Simulation summary

Calculations on rhombohedral BaAgAl<sub>2</sub> (No. 166) with r²SCAN yield an atomic volume of 27.0 Å3/atom.